{"compound": "baddeleyite (zirconium oxide)", "system": "germanium-hafnium pair (GeZr–HfZr), charge -1, spin 1/2, about C1 symmetry, nucleus: Zr with 7 O at 2.04 to 2.28 Å, 3.65 Å from the atom with the most spin", "method": "DD-PBE0 on HSE06 geometries", "remark": "this charge is never the stable one; the isotropic part lacks core polarization", "axial ⁹¹Zr hyperfine coupling b (A∥ = a + 2b) [MHz]": -1.46}